Q: What does MACE-MPA-0 (machine-learned potential) give for CuRu2W (No. 40)?
A: The formation energy from the elements is 0.1 eV/atom.

Task: estimate the HSE06+BSE result for AsAu2O8PSr2 (No. 38).
Answer: binding energy Eb of the lowest-energy direct exciton 0.864 eV and refractive index at 589 nm including excitonic effects 2.061